Simulation summary

Task: estimate the r2SCAN ΔSCF on r2SCAN+rVV10 geometries result for a surface Ir atom (bonded to 9 Ir, and to C of the adsorbate; 1.2 Å below the adsorbate-free surface's top heavy atom) beside reacted ZnMe2 (split into CH3Zn (on Ir) and CH3 (on Ir)) on Ir(111)-(2×2) with 0.25 ML of O in fcc sites (coverage 0.98 per nm²) (remark: its lab check passed, but had no case like this; other products may be lower).
Answer: Ir 4f7/2 core-level binding energy relative to EF (calibrated against one experimental peak) 60.35 eV, XPS chemical shift of Ir 4f7/2 from the substrate component -0.46 eV, Ir 4f7/2 CLS in the initial-state approximation, relative to the substrate peak -0.57 eV and core-hole screening contribution to the Ir 4f7/2 BE shift relative to the substrate signal 0.11 eV